Simulation summary

Compound, Space group, Functional, States at the Fermi level [per eV per atom]
Y2ScP3, #164, r2SCAN, 0.085
Li2SrCu2As2, #166, r2SCAN, 0.11